Crystal & Space group & System & Method & DOS near EF (about ±0.2 eV) [states/eV per atom] & Highest spin moment of any atom [μB] \\
\hline
NiCuH3 & No. 221 & at the lattice parameters of LiNiH3 & r2SCAN & 0.149 & 0.000 \\